Calculated properties

Crystal, Symmetry, Method, Result
Ag2InS2I, I-4m2, r2SCAN+rVV10, density 5.33 g/cm³; energy above competing phases 29 meV/atom; cohesive energy 3.20 eV/atom
NaAlTe2, C2/c, r2SCAN+rVV10, density 4.23 g/cm³; cohesive energy 3.28 eV/atom
Rh3Pb4Sn3, Im-3m, r²SCAN, density 10.97 g/cm³; energy above competing phases 129 meV/atom; cohesive energy 3.90 eV/atom; states at Fermi level 0.46 per eV per atom
LiMg2Ga2, P4/mbm, r²SCAN, density 3.34 g/cm³; energy above competing phases 80 meV/atom; cohesive energy 2.29 eV/atom; states at Fermi level 0.30 per eV per atom